orthorhombic Hg$_2$Cd$_2$STe$_3$ (space group Pmm2), neutral vacant mercury site (VHg) (next to 4 Te), 32-atom cell by hybrid DFT (HSE06) => calculated width of the largest electronic gap close to E$_F$ 0.766 eV, calculated E$_{gap}$ (HOMO-LUMO) 0.000 eV
Mg2PdGa3 (space group P63/mmc), (10-10) surface, 9.0 Å film by hybrid DFT (HSE06) => calculated E$_g$ 0.00 eV
monoclinic SnTl$_2$HgI$_4$ (space group C2/m), neutral tin-on-iodine antisite defect (SnI) (4-fold site), 24-atom cell, from the pure elements by hybrid DFT (HSE06) (remark: doubtful: it includes the strain energy of another functional's geometry) => defect formation enthalpy ΔH$_f$ 3.28 eV
Ti2Nb4Ni9 (space group Cm) by DFT (r2SCAN) => density ρ 8.401 g/cc, average nearest-neighbor distance ⟨d$_{NN}$⟩ 2.508 Å, unit-cell edge length a 8.439 Å, unit cell dimension b 11.04 Å, unit-cell parameter c 5.963 Å, cell angle beta (conventional cell) 134.9 degrees
K6O2Se (space group P-31m), (11-20) surface, 13.8 Å film by DFT (r2SCAN) => γ$_{surf}$ 0.27 J m-2
ScOBr (space group Pmmn), sheet, 3 layers by DFT (LDA) => directional harmonic mean hole mass ⟨1/m$_h$*⟩⁻¹ 1.125 m₀
Heusler MnCo2Si (space group Fm-3m), Cd substituting for Mn, 12.5% Cd by hybrid DFT (HSE06) => average DOS within approximately ±0.4 eV of the Fermi level 0.203 states/eV per atom, electron spin polarization in an energy window around E$_F$ 49.07 %, total magnetic moment per cell 41 Bohr magnetons, maximum local spin moment 3.603 Bohr magnetons
monoclinic Pt$_2$Rh$_3$Ru$_2$ (space group C2/m) by BEEF-vdW => average DOS within approximately ±0.4 eV of the Fermi level 1.371 states/eV per atom
monoclinic Fe$_2$Cs$_2$IBr$_5$ (space group Cm) by DFT (PBEsol) => formation energy -1.08 eV/atom
trigonal InBa$_3$Sb$_2$O$_9$ (space group P-3m1), neutral vacant oxygen site (VO) (next to 1 In and 1 Sb), 45-atom cell by hybrid DFT (HSE06) => average DOS within approximately ±0.4 eV of the Fermi level 0.058 states/eV per atom
monoclinic Ta$_5$Zr$_3$C$_8$ (space group Cm), neutral vacant tantalum site (VTa) (site 4 of 5), 48-atom cell, from the pure elements by DFT (r2SCAN) => defect formation enthalpy ΔH$_f$ 5.76 eV
SrMg2Rh2 (space group P4/mbm) by PET-MAD-S 1.6 (machine-learned potential) (remark: without LO-TO splitting) => ω$_{max}$(Γ) 279 cm^-1
tetragonal IrLaSiN (space group P4/nmm), antimony on the silicon site (SbSi), 1 in 8 by DFT (PBEsol) => average DOS within approximately ±0.4 eV of the Fermi level 0.329 states/eV per atom
orthorhombic Ga$_4$Au$_3$PdY$_2$ (space group C222) by r2SCAN+SOC => average DOS within approximately ±0.4 eV of the Fermi level 0.441 states/eV per atom
triclinic HMnCl$_3$ (space group P-1) by HISS (remark: not the ground state) => maximum local spin moment 4.613 Bohr magnetons
tetragonal Rh$_5$FeTi$_2$B$_2$ (space group P4/mbm), neutral vacant boron site (VB), 40-atom cell, from the pure elements by PET-OMat-S (machine-learned potential) => defect formation enthalpy ΔH$_f$ 0.86 eV
Ta3Cu2Al3 (space group P3m1), (11-20) surface, 8.7 Å film by DFT (r2SCAN) => calculated E$_g$ 0.00 eV
YAu2Al3 (space group P6/mmm), Zn substituting for Al, 1 in 18 by DFT (r2SCAN) => average DOS within approximately ±0.4 eV of the Fermi level 0.257 states/eV per atom
SC16 gallium arsenide, phosphorus on the gallium site (PGa), 1 in 16 by PET-OMAD-S+D3(BJ) (machine-learned potential) => substitution energy E$_{sub}$ 1.20 eV
Sc$_7$Y$_3$, (100) slab, about 8 Å thick ({110} on the underlying cubic axes) by rMS-RPBEl => WF 2.96 eV
Ag3AsS4 (space group I-42m), (100) surface, 8.4 Å film by DFT (LDA) => VBM depth below vacuum 5.80 eV
orthorhombic lithium thioindate (LiInS$_2$) (space group Pna2$_1$), (100) surface plane, 6.9 Å film by r2SCAN+D3(BJ)-ATM => γ$_{surf}$ 0.64 J m-2
tetragonal Al$_7$AgLa$_2$ (space group P4mm), neutral vacant silver site (VAg), 40-atom cell by DFT (r2SCAN) => average displacement of first-nearest-neighbor atoms away from the defect site -0.188 Å, largest atomic shift in the host crystal 0.192 Å
ScNiCu (space group I4mm), Mn substituting for Cu, 1 in 9 by hybrid DFT (HSE06) => electron spin polarization in an energy window around E$_F$ 16.02 %, total magnetic moment per cell 8.729 Bohr magnetons, maximum local spin moment 4.275 Bohr magnetons